Relaxed structures from a DFT study of interstitial H near the interface of SiO2 on Si0.5Ge0.5(001) strained to Si

They can include metastable forms and reference structures, such as a clean host or a free molecule. Learned potentials proposed many of the starting structures, and made any amorphous part.

A periodic cell (Ge44H7O69Si89, charge -1), relaxed in HSE06:
209
Lattice="10.8886 0 0 0 10.8886 0 0.5626 0.159 30.5215" pbc="T T T"
Si 1.515 7.681 0.155
O 3.144 8.008 0.186
O 8.421 2.674 0.321
Si 1.333 1.232 0.738
Si 4.326 4.203 0.695
Si 4.049 9.29 0.679
Si 7.295 1.568 0.789
Si 7.534 7.344 0.819
Si 9.148 9.12 0.79
Si 9.492 3.79 0.889
Si 2.658 5.484 1.795
Ge 5.704 2.813 2.044
Si 8.336 5.48 2.043
Ge 0.146 8.201 2
Ge 5.669 8.192 2.037
Si 2.811 10.814 2.011
Si 8.27 10.827 2.138
Ge 0.169 2.646 2.222
Ge 4.167 6.686 3.279
Ge 4.234 1.351 3.354
Si 1.653 4.076 3.406
Si 7.028 4.134 3.493
Ge 9.762 6.744 3.465
Si 1.509 9.511 3.461
Si 6.934 9.526 3.535
Ge 9.65 1.256 3.56
Si 2.911 8.13 4.748
Si 2.921 2.718 4.817
Ge 5.559 5.424 4.833
Si 8.36 8.16 4.826
Si 8.344 2.745 4.864
Ge 0.233 5.333 4.861
Ge 0.165 10.789 4.94
Ge 5.549 10.869 4.883
Ge 1.575 1.349 6.247
Si 4.224 4.056 6.249
Ge 1.593 6.788 6.226
Ge 6.996 6.792 6.229
Si 4.17 9.478 6.226
Ge 6.982 1.373 6.255
Si 9.69 4.044 6.267
Si 9.642 9.467 6.297
Si 8.324 5.382 7.627
Ge 5.6 8.189 7.637
Si 2.859 10.815 7.643
Ge 0.18 2.717 7.676
Ge 5.612 2.754 7.67
Si 2.892 5.393 7.651
Ge 0.179 8.145 7.654
Si 8.306 10.844 7.654
Ge 4.199 1.336 9.018
Ge 9.667 6.747 9.037
Ge 9.65 1.329 9.075
Si 1.566 4.06 9.062
Si 7.011 4.074 9.07
Ge 4.223 6.787 9.066
Si 1.534 9.5 9.064
Si 6.965 9.527 9.06
Si 2.905 2.724 10.449
Si 8.315 8.151 10.398
Si 8.324 2.735 10.483
Ge 5.623 5.398 10.476
Ge 11.05 5.364 10.46
Si 2.874 8.184 10.464
Ge 11.041 10.82 10.482
Ge 5.568 10.872 10.454
Si 9.607 9.463 11.819
Ge 1.577 1.339 11.856
Ge 6.927 1.385 11.883
Si 4.235 4.054 11.867
Si 9.676 4.052 11.889
Ge 1.553 6.761 11.856
Ge 7.021 6.799 11.872
Si 4.18 9.557 11.861
Ge 10.966 8.103 13.215
Ge 5.595 8.229 13.2
Si 8.233 10.783 13.176
Ge 11.083 2.712 13.262
Si 2.925 5.392 13.256
Si 8.352 5.399 13.288
Si 2.876 10.87 13.327
Ge 5.569 2.779 13.376
Ge 9.618 1.233 14.5
Si 1.603 4.059 14.65
Ge 4.274 6.836 14.625
Si 1.466 9.433 14.56
Si 7.026 4.136 14.741
Si 6.92 9.524 14.67
Ge 4.177 1.381 14.827
Ge 9.644 6.768 14.763
Si 10.939 10.706 15.863
Si 8.38 2.643 15.952
Si 2.805 8.15 15.967
Ge 11.138 5.372 16.079
Ge 5.824 5.7 16.122
Si 8.255 8.216 16.082
Si 3.021 2.98 16.219
Ge 5.625 10.871 16.176
O 1.075 0.853 16.608
Si 10.082 3.597 17.226
Si 7.325 1.155 17.411
Si 4.235 4.586 17.352
Si 1.834 6.561 17.392
Si 3.981 9.587 17.351
Si 9.433 9.734 17.353
Si 0.802 1.996 17.72
O 2.295 2.642 17.705
Ge 6.938 7.171 17.788
O 3.073 5.619 17.905
O 8.419 10.917 17.902
H 3.068 10.54 18.039
O 5.027 3.958 18.629
H 9.645 4.002 18.574
O 6.825 2.006 18.711
O 1.108 7.183 18.71
O 10 8.936 18.67
Si 5.324 8.547 18.897
O 11.214 1.237 19.064
Si 6.332 3.393 19.381
O 7.553 4.468 19.431
Si 10.641 7.658 19.437
O 9.598 6.407 19.484
Si 8.017 6.019 19.664
O 5.908 9.848 19.733
O 4.736 7.534 20.052
Si 10.922 1.256 20.646
O 5.855 3.088 20.877
O 11.052 8.152 20.918
O 9.333 1.198 21.005
O 0.668 2.619 21.2
O 7.744 6.321 21.248
Si 5.625 10.412 21.228
O 4.636 0.793 21.301
O 0.697 10.79 21.252
O 3.26 2.986 21.495
Si 4.711 2.351 21.736
Si 4.556 7.677 21.659
O 7.033 10.897 21.82
O 1.598 4.974 21.935
Si 10.924 9.447 21.875
O 3.037 7.275 22.023
Si 8.584 0.257 22.105
Si 1.795 3.356 22.081
O 4.924 9.207 22.061
O 9.341 9.717 22.103
O 5.527 6.69 22.475
Si 7.019 6.121 22.689
Si 2.322 6.089 22.857
O 6.973 4.566 23.149
O 5.189 2.553 23.267
O 0.754 9.171 23.28
O 8.711 0.947 23.546
O 1.566 2.814 23.578
O 3.46 5.282 23.667
O 1.305 6.71 23.934
O 7.718 6.977 23.868
Si 6.186 3.515 24.11
H 2.005 3.229 24.326
Si 0.643 8.082 24.465
O 10.004 7.772 24.792
O 7.188 2.562 24.932
Si 8.066 1.205 24.997
O 5.328 4.372 25.178
Si 3.902 5.117 25.204
Si 8.565 7.238 25.225
O 7.151 10.811 25.417
O 2.741 4.162 25.822
O 1.369 8.645 25.767
O 4.011 6.563 25.898
O 9.303 1.446 25.996
O 8.695 5.836 26.03
O 7.922 8.39 26.168
O 5.409 8.836 26.246
H 2.849 10.618 26.321
Si 6.849 9.576 26.436
O 0.753 2.63 26.674
Si 2.125 9.492 26.919
Si 4.511 7.679 26.968
Si 10.126 2.23 27.14
Si 2.023 3.52 27.128
O 9.34 3.619 27.449
Si 8.944 5.195 27.501
O 3.213 8.448 27.569
O 3.127 2.615 27.875
O 5.259 4.196 27.948
O 1.031 10.085 27.95
O 6.91 10.223 27.92
O 1.573 4.736 28.06
O 5.386 6.867 28.066
O 10.163 6.02 28.191
O 5.397 1.498 28.311
O 7.576 5.368 28.332
O 10.248 1.193 28.372
Si 4.567 2.861 28.575
Si 5.998 5.475 28.647
Si 6.206 0.285 29.032
Si 0.575 5.53 29.043
Si 10.99 10.807 29.071
O 1.44 6.72 29.656
O 9.942 9.751 29.722
H 7.783 7.249 29.917
O 5.197 10.257 29.896
O 7.323 0.972 29.961
H 1.676 9.066 29.963
O 4.416 3.184 30.145
O 10.909 4.503 30.143
O 5.759 5.397 30.244
O 0.915 0.467 30.338
H 2.561 2.279 30.318

A periodic cell (Ge44H6O69Si89), relaxed in r2SCAN:
208
Lattice="10.8886 0 0 0 10.8886 0 0.5626 0.159 30.5215" pbc="T T T"
O 2.86 8.08 0.143
O 8.338 2.647 0.231
O 10.652 10.562 0.159
O 8.667 8.44 0.357
Si 0.976 0.785 0.646
Si 4.299 4.12 0.644
Si 1.677 7.041 0.635
Si 7.483 7.301 0.628
Si 3.919 9.249 0.643
Si 7.257 1.526 0.767
Si 9.446 3.733 0.794
Si 9.669 9.529 1.085
Si 2.787 5.38 1.921
Si 8.31 5.468 1.937
Ge 5.661 8.2 1.915
Ge 5.664 2.765 2.021
Si 2.706 10.751 1.986
Ge 0.122 2.535 2.063
Ge 0.278 8.14 2.204
Si 8.261 0.032 2.26
Ge 4.146 1.331 3.303
Ge 4.232 6.758 3.32
Si 1.513 4 3.363
Si 7.003 4.138 3.433
Ge 9.666 6.725 3.455
Si 6.88 9.513 3.494
Ge 9.654 1.337 3.63
Si 1.579 9.497 3.598
Si 2.874 2.718 4.783
Ge 0.148 5.317 4.838
Ge 5.567 5.405 4.829
Si 2.959 8.129 4.849
Si 8.299 8.162 4.819
Ge 5.492 10.862 4.84
Si 8.314 2.802 4.884
Ge 0.147 10.801 4.967
Ge 6.947 1.367 6.216
Si 4.193 4.049 6.223
Ge 1.562 6.75 6.209
Ge 6.971 6.795 6.244
Ge 1.555 1.363 6.26
Si 9.657 4.06 6.309
Si 4.197 9.496 6.288
Si 9.611 9.46 6.287
Ge 5.589 2.748 7.649
Si 2.87 5.38 7.646
Ge 0.161 8.136 7.638
Si 8.278 10.849 7.639
Ge 0.161 2.722 7.693
Si 8.304 5.407 7.656
Ge 5.608 8.191 7.679
Si 2.85 10.839 7.66
Ge 4.191 1.35 9.034
Ge 9.626 1.326 9.073
Si 1.552 4.06 9.076
Si 6.981 4.075 9.066
Ge 4.2 6.783 9.064
Ge 9.658 6.763 9.055
Si 1.513 9.503 9.055
Si 6.968 9.538 9.082
Si 8.318 8.166 10.421
Si 2.896 2.732 10.466
Si 8.307 2.742 10.48
Ge 5.603 5.401 10.48
Ge 11.042 5.373 10.469
Si 2.86 8.191 10.461
Ge 11.023 10.823 10.482
Ge 5.56 10.883 10.464
Si 9.606 9.474 11.842
Ge 1.563 1.342 11.86
Ge 6.919 1.397 11.889
Si 4.227 4.063 11.884
Si 9.667 4.056 11.892
Ge 1.547 6.77 11.86
Ge 7.01 6.804 11.874
Si 4.175 9.56 11.864
Ge 10.97 8.108 13.225
Ge 5.595 8.239 13.208
Si 8.226 10.803 13.186
Ge 11.078 2.72 13.272
Si 2.918 5.408 13.268
Si 8.348 5.41 13.294
Si 2.871 10.879 13.33
Ge 5.571 2.791 13.387
Ge 9.609 1.246 14.511
Ge 4.278 6.846 14.633
Si 1.466 9.437 14.565
Si 1.598 4.072 14.664
Si 6.921 9.539 14.681
Ge 4.179 1.392 14.829
Si 7.028 4.148 14.756
Ge 9.649 6.774 14.77
Si 10.946 10.724 15.865
Si 8.386 2.66 15.975
Si 2.812 8.164 15.972
Ge 11.137 5.383 16.105
Ge 5.829 5.716 16.132
Si 8.281 8.242 16.085
Si 3.037 2.995 16.224
Ge 5.625 10.889 16.188
O 1.098 0.899 16.553
Si 10.091 3.605 17.259
Si 7.327 1.17 17.431
Si 4.247 4.602 17.367
Si 1.843 6.58 17.402
Si 3.978 9.605 17.36
Si 9.454 9.759 17.377
Si 0.822 1.999 17.713
O 2.315 2.651 17.715
Ge 6.958 7.2 17.779
O 3.079 5.631 17.918
O 8.421 10.93 17.922
H 3.058 10.556 18.046
O 5.034 3.974 18.647
H 9.664 3.989 18.616
O 6.836 2.021 18.735
O 1.134 7.216 18.722
O 10.016 8.968 18.702
Si 5.348 8.572 18.888
O 0.352 1.181 19.027
Si 6.352 3.42 19.394
O 7.569 4.5 19.423
O 9.62 6.421 19.465
Si 10.66 7.677 19.452
Si 8.034 6.053 19.654
O 5.933 9.879 19.719
O 4.779 7.542 20.04
Si 10.959 1.238 20.615
O 5.897 3.131 20.9
O 11.065 8.145 20.945
O 9.368 1.186 20.975
O 0.712 2.617 21.128
O 7.766 6.379 21.236
Si 5.657 10.435 21.223
O 0.739 10.786 21.249
O 4.679 0.826 21.307
O 3.295 3.011 21.486
Si 4.579 7.696 21.646
Si 4.747 2.384 21.748
O 7.072 10.896 21.821
O 1.609 4.988 21.881
Si 10.968 9.452 21.896
Si 1.812 3.369 22.035
O 3.053 7.294 21.989
O 4.943 9.229 22.047
Si 8.622 0.272 22.102
O 9.39 9.736 22.155
O 5.542 6.71 22.477
Si 7.046 6.165 22.68
Si 2.351 6.088 22.808
O 7.032 4.603 23.128
O 5.226 2.593 23.283
O 0.827 9.173 23.289
O 8.74 1.012 23.523
O 1.551 2.831 23.532
O 3.507 5.26 23.585
O 1.364 6.692 23.927
O 7.727 7.031 23.868
Si 6.239 3.565 24.099
H 1.981 3.242 24.288
Si 0.701 8.066 24.458
O 10.053 7.756 24.757
O 7.237 2.623 24.944
Si 8.107 1.261 24.98
Si 3.96 5.175 25.125
O 5.396 4.448 25.165
Si 8.598 7.286 25.209
O 7.191 10.869 25.412
O 2.812 4.265 25.809
O 4.054 6.642 25.776
O 1.396 8.609 25.791
O 9.348 1.489 25.985
O 8.689 5.895 26.045
H 2.989 10.546 26.123
O 8.006 8.461 26.162
O 5.487 8.832 26.18
Si 6.896 9.615 26.407
O 0.732 2.875 26.491
Si 2.248 9.504 26.843
Si 4.572 7.691 26.895
Si 10.188 2.349 27.065
Si 2.013 3.66 27.069
O 9.341 3.678 27.442
Si 8.928 5.24 27.503
O 3.307 8.465 27.543
O 3.01 2.648 27.841
O 1.275 10.2 27.933
O 6.857 10.239 27.907
O 5.198 4.13 27.969
O 1.599 4.887 28.036
O 5.384 6.82 28.008
O 10.515 1.341 28.287
O 7.541 5.315 28.325
O 10.118 6.079 28.255
O 5.274 1.469 28.387
Si 10.587 10.547 28.37
Si 4.428 2.83 28.584
Si 5.961 5.424 28.601
Si 6.109 0.233 29.033
Si 0.546 5.56 29.059
H 7.598 7.145 29.79
O 5.084 10.165 29.845
H 2.039 1.454 29.881
O 1.335 6.725 29.864
O 7.234 0.863 30.008
O 10.913 4.415 30.067
O 4.165 3.167 30.158
O 5.693 5.346 30.21

A periodic cell (Ge88H13O138Si178, charge +1), relaxed in HSE06:
417
Lattice="10.8886 10.8886 0 -10.8886 10.8886 0 0.5626 0.159 30.5215" pbc="T T T"
O 2.861 8.079 0.114
O -8.024 8.16 0.151
O -2.543 13.572 0.218
O -2.54 2.644 0.269
O -2.256 8.447 0.34
Si 1.705 7.015 0.607
Si -3.437 7.286 0.631
Si 3.93 9.229 0.628
Si -6.956 9.324 0.631
Si -6.478 15.048 0.643
Si 4.296 14.996 0.621
Si 1.69 17.977 0.591
Si 1.016 11.734 0.674
Si -9.569 12.096 0.698
Si -1.757 19.989 0.747
Si -1.449 3.738 0.841
Si -3.609 12.445 0.769
Si 7.253 12.402 0.754
Si -1.46 14.675 0.796
Si -3.384 18.217 0.775
Si -1.259 9.5 1.094
Si 2.813 5.365 1.905
Ge -5.24 8.226 1.901
Si 2.802 16.309 1.885
Si -2.594 5.477 1.952
Ge 5.619 8.183 1.963
Si 2.722 10.732 1.988
Si -8.085 10.864 2.014
Ge 5.653 13.642 2.006
Si -2.568 16.37 2.011
Ge 0.127 19.117 1.963
Si 8.263 10.807 2.117
Ge 0.101 13.465 2.07
Ge -5.179 13.674 2.059
Ge 0.106 2.595 2.17
Ge 0.299 8.132 2.165
Si -2.603 10.959 2.262
Ge 4.208 6.741 3.342
Ge -6.661 6.781 3.304
Ge 4.142 12.234 3.306
Si 1.541 14.922 3.338
Si 1.527 4.044 3.396
Si -3.91 4.134 3.42
Ge -1.226 6.747 3.448
Si -9.404 9.539 3.43
Ge -6.681 12.265 3.367
Ge -1.172 17.674 3.433
Si -3.991 9.527 3.474
Si 6.87 9.531 3.479
Si -3.862 15.033 3.477
Si 1.573 9.489 3.59
Ge 9.61 12.136 3.558
Ge -1.218 12.245 3.653
Si -8.01 8.173 4.742
Si -2.597 2.756 4.828
Ge 0.163 5.359 4.847
Si -2.588 8.181 4.814
Ge 5.495 10.874 4.837
Si -8.008 13.635 4.808
Si 2.866 13.623 4.778
Ge 0.176 16.241 4.815
Ge -5.32 16.3 4.848
Ge 5.561 16.313 4.813
Si -2.59 19.067 4.8
Si 2.943 8.122 4.86
Ge -5.349 10.881 4.855
Si -2.567 13.699 4.917
Ge 0.14 21.683 4.926
Ge 0.161 10.804 4.966
Si -1.245 4.044 6.245
Ge -3.922 6.801 6.229
Ge 1.555 6.766 6.242
Si -6.731 9.508 6.213
Ge -9.348 12.247 6.233
Ge -3.92 12.26 6.249
Ge 6.936 12.265 6.218
Si -6.695 14.958 6.243
Si 4.188 14.961 6.207
Ge -3.909 17.697 6.238
Ge 1.578 17.666 6.189
Si -1.279 9.478 6.285
Si 4.194 9.505 6.272
Ge 1.56 12.259 6.26
Si -1.211 14.984 6.292
Si -1.282 20.363 6.268
Si -2.582 5.394 7.622
Ge -5.32 8.203 7.629
Ge 0.146 8.153 7.646
Si -8.04 10.841 7.633
Si 8.28 10.857 7.632
Ge 5.574 13.652 7.637
Si 2.877 16.293 7.637
Ge 0.149 19.031 7.617
Ge 0.144 2.728 7.66
Si 2.874 5.394 7.667
Ge 5.602 8.2 7.667
Si 2.858 10.844 7.658
Si -2.595 10.855 7.659
Ge -5.303 13.645 7.655
Ge 0.158 13.627 7.681
Si -2.574 16.307 7.651
Ge -1.244 6.759 9.039
Si 1.513 9.512 9.047
Ge -6.706 12.24 9.021
Ge 4.19 12.252 9.03
Si 6.98 14.968 9.043
Si 1.512 20.391 9.026
Si 1.54 4.056 9.056
Ge 4.203 6.803 9.072
Si -3.943 9.533 9.051
Si 6.967 9.543 9.067
Ge -1.256 12.236 9.079
Ge 9.62 12.231 9.062
Si -3.899 14.969 9.054
Si 1.556 14.962 9.057
Ge -1.229 17.666 9.052
Ge 4.201 17.69 9.059
Si -2.595 8.162 10.401
Si 8.31 8.174 10.416
Ge -5.329 10.886 10.45
Ge 0.152 5.378 10.454
Si 2.849 8.203 10.464
Ge 0.144 10.834 10.474
Ge 5.566 10.893 10.455
Si -8.006 13.621 10.453
Si -2.589 13.641 10.483
Si 2.888 13.632 10.459
Si 8.294 13.639 10.473
Ge -5.275 16.297 10.469
Ge 0.16 16.271 10.459
Ge 5.612 16.299 10.462
Si 2.846 19.088 10.454
Ge 0.14 21.716 10.455
Si -1.291 9.48 11.811
Si 9.61 9.486 11.823
Si -6.725 9.57 11.846
Si 4.167 9.578 11.85
Ge -9.328 12.224 11.847
Si -1.232 4.067 11.872
Si 4.223 4.068 11.857
Ge -3.883 6.804 11.871
Ge 1.542 6.771 11.858
Ge 1.565 12.235 11.855
Ge -3.974 12.286 11.886
Ge 6.918 12.29 11.892
Si -1.224 14.958 11.878
Si 4.227 14.963 11.863
Ge -3.878 17.695 11.871
Ge 1.546 17.662 11.864
Ge 0.176 2.719 13.243
Ge 0.067 8.119 13.211
Ge -5.314 8.24 13.192
Ge 5.579 8.243 13.189
Si -2.659 10.8 13.176
Si 8.235 10.804 13.18
Ge 0.074 19.009 13.221
Si -2.543 5.411 13.287
Si 2.922 5.404 13.257
Si -8.02 10.88 13.323
Si 2.871 10.887 13.327
Ge 0.178 13.611 13.254
Si -2.539 16.302 13.289
Si 2.925 16.294 13.266
Ge -5.336 13.683 13.375
Ge 5.554 13.686 13.38
Ge -1.278 12.137 14.503
Ge 9.616 12.14 14.505
Si 1.592 4.061 14.633
Ge 4.266 6.854 14.623
Si 1.463 9.448 14.552
Si 1.597 14.949 14.644
Ge 4.268 17.742 14.633
Si 1.47 20.334 14.563
Si -3.977 9.536 14.656
Si 6.914 9.536 14.656
Si -3.868 15.036 14.733
Si 7.021 15.038 14.738
Ge -1.249 6.781 14.759
Ge -6.722 12.283 14.825
Ge 4.167 12.286 14.832
Ge -1.248 17.67 14.765
Si 0.055 10.726 15.862
Si 0.059 21.616 15.865
Si 2.805 8.173 15.967
Si -2.513 13.549 15.955
Si 8.379 13.55 15.953
Si 2.811 19.062 15.981
Ge 0.253 5.38 16.067
Ge -5.063 5.719 16.124
Ge 5.826 5.723 16.113
Si -2.634 8.239 16.075
Si 8.253 8.24 16.078
Ge 0.254 16.269 16.073
Si 3.013 2.997 16.211
Ge -5.263 10.883 16.17
Ge 5.628 10.882 16.169
Si 3.013 13.883 16.229
O 1.088 0.886 16.585
O 1.082 11.775 16.582
Si -0.805 3.614 17.226
Si -0.807 14.502 17.227
Si 4.236 4.606 17.342
Si 1.834 6.578 17.379
Si -6.897 9.61 17.369
Si 3.985 9.608 17.356
Si -1.453 9.756 17.355
Si 9.437 9.757 17.355
Si -3.569 12.06 17.411
Si 7.323 12.06 17.407
Si 4.237 15.492 17.36
Si 1.835 17.464 17.387
Si 0.808 2.014 17.714
O 2.298 2.667 17.702
Si 0.799 12.895 17.718
O 2.29 13.546 17.715
Ge -3.939 7.192 17.781
Ge 6.942 7.191 17.782
O 3.075 5.638 17.892
O -2.469 10.938 17.896
O 8.423 10.94 17.896
O 3.074 16.525 17.905
H -7.811 10.573 18.041
H 3.072 10.571 18.027
H -1.24 4.022 18.573
O -5.863 14.86 18.613
H -1.242 14.909 18.573
O 5.028 14.867 18.637
O 1.112 7.208 18.692
O -0.889 8.954 18.669
O -4.069 12.909 18.711
O 6.824 12.916 18.701
O 1.107 18.092 18.697
O -0.89 19.843 18.669
Si -5.533 8.575 18.905
Si 5.333 8.564 18.899
O 0.315 12.113 19.048
O 0.341 1.242 19.053
O -3.331 4.49 19.425
Si -0.24 7.675 19.429
Si -4.558 14.302 19.372
Si 6.34 14.301 19.38
O -3.335 15.375 19.412
Si -0.244 18.564 19.431
O -1.277 6.42 19.468
O -1.285 17.312 19.472
Si -2.857 6.038 19.654
O -4.936 9.871 19.741
O 5.925 9.86 19.736
Si -2.864 16.921 19.653
O 4.753 7.543 20.051
O -6.1 7.552 20.06
Si 0.057 1.262 20.636
Si 0.054 12.147 20.637
O 0.178 8.16 20.914
O -5.034 14.018 20.873
O 5.881 13.99 20.88
O 0.179 19.052 20.912
O -1.527 12.103 21.034
O 9.357 12.083 20.996
O 0.685 2.63 21.187
O -3.119 6.352 21.239
Si -5.228 10.437 21.235
Si 5.656 10.414 21.238
O -10.159 10.802 21.244
O 0.72 10.795 21.248
O 0.708 13.513 21.158
O -3.132 17.219 21.239
O -6.222 11.704 21.291
O 4.674 11.687 21.322
O 3.27 3 21.531
O 3.295 13.877 21.515
Si -6.29 7.701 21.664
Si 4.578 7.682 21.658
Si 4.748 13.246 21.747
Si -6.16 13.258 21.736
O 7.069 10.883 21.833
Si 0.059 9.453 21.871
O -3.828 10.926 21.852
O 1.627 15.874 21.897
Si 0.076 20.347 21.871
O 1.591 4.987 21.959
O 3.058 7.279 22.023
O 3.078 18.179 22.011
Si 1.794 3.366 22.089
O -5.932 9.233 22.067
O 4.951 9.208 22.068
O -1.521 9.724 22.117
O 9.388 9.729 22.136
Si 8.619 11.15 22.107
Si -2.271 11.155 22.127
Si 1.817 14.256 22.053
O -5.319 6.724 22.498
O 5.544 6.69 22.478
Si -3.828 6.143 22.682
Si -3.848 17.023 22.68
Si 2.363 16.979 22.819
Si 2.35 6.094 22.86
O -3.864 4.584 23.131
O -3.876 15.471 23.163
O 0.783 9.174 23.279
O -5.652 13.44 23.264
O 5.247 13.45 23.276
O 0.822 20.059 23.265
O 8.75 11.863 23.541
O 1.54 2.82 23.584
O 3.495 5.26 23.639
O -2.121 11.821 23.587
O 1.549 13.728 23.553
O 3.51 16.15 23.604
O -3.117 6.979 23.876
O 1.368 17.59 23.927
O -3.148 17.894 23.855
O 1.392 6.736 23.987
Si -4.662 14.405 24.103
Si 6.248 14.423 24.097
H 1.989 3.225 24.329
H 2.006 14.134 24.293
Si 0.7 18.966 24.439
Si 0.69 8.102 24.474
O -0.828 7.762 24.821
O -0.833 18.659 24.756
O -3.656 13.458 24.94
O 7.257 13.492 24.943
Si -2.792 12.098 25.016
Si 8.115 12.124 24.989
Si 3.966 16.031 25.134
Si 3.942 5.114 25.169
Si -2.274 7.232 25.228
O -5.533 15.241 25.182
O 5.391 15.291 25.165
Si -2.282 18.167 25.189
O 7.18 10.857 25.418
O -3.702 10.817 25.454
O 2.765 4.211 25.831
O 1.365 8.721 25.795
O 2.809 15.113 25.803
O 4.064 17.486 25.807
O 1.402 19.524 25.763
O 4.07 6.565 25.851
O -2.145 5.833 26.048
O 9.352 12.327 26.009
O -2.17 16.778 26.027
O 7.991 8.441 26.144
O -1.581 12.333 26.074
O -2.914 8.384 26.184
O 5.469 8.822 26.172
O -5.433 8.825 26.257
H 2.947 10.639 26.279
Si -3.997 9.561 26.44
Si 6.885 9.596 26.395
H -8.04 10.61 26.402
O 0.738 13.688 26.512
O 0.8 2.666 26.683
Si -6.339 7.651 26.929
Si 4.584 7.672 26.906
Si -8.729 9.433 26.94
Si 2.246 9.508 26.889
Si -0.701 2.219 27.138
Si 2.057 3.571 27.13
Si -0.711 13.233 27.081
Si 2.024 14.495 27.06
O -1.491 3.6 27.476
Si -1.927 5.162 27.502
O 3.299 8.442 27.528
O -1.522 14.578 27.453
Si -1.908 16.157 27.49
O -7.632 8.39 27.564
O 3.021 13.483 27.826
O -3.953 10.184 27.946
O 6.864 10.21 27.9
O -7.727 13.541 27.866
O -5.556 15.073 27.945
O -5.501 6.783 28.023
O 5.432 6.869 28.036
O 5.208 14.983 27.954
O 1.611 15.695 28.045
O 1.611 4.791 28.084
O 1.284 10.109 28.073
O 1.088 20.813 28.053
O -0.687 16.985 28.19
O -3.331 5.26 28.293
O -0.747 6.011 28.258
O -5.447 12.384 28.306
O 10.363 12.054 28.362
O -0.366 12.264 28.362
O 5.262 12.321 28.363
O -3.26 16.298 28.353
Si -6.28 13.747 28.544
H -1.178 9.869 28.616
Si 4.438 13.69 28.568
Si 5.981 16.271 28.585
Si -4.843 16.375 28.616
Si -0.018 10.742 28.766
Si -4.707 11.128 29.022
Si 6.121 11.11 29.016
Si 0.593 16.453 29.036
Si 0.562 5.504 29.078
Si 11.025 10.745 29.066
O 9.912 9.739 29.693
O 1.36 6.692 29.843
H -3.285 7.114 29.784
O -5.79 10.236 29.827
O 1.436 17.607 29.784
O 5.111 10.157 29.851
H 2.041 12.345 29.869
H -3.124 18.144 29.87
O -3.59 11.743 30.017
O 7.229 11.793 29.963
O 0.034 4.404 30.121
O 4.159 14.041 30.135
O -6.456 14.058 30.124
O 0.008 15.384 30.088
H 2.484 2.256 30.232
O 5.771 5.411 30.219
O 5.727 16.188 30.191
O -9.925 11.2 30.373
O 0.275 10.739 30.48
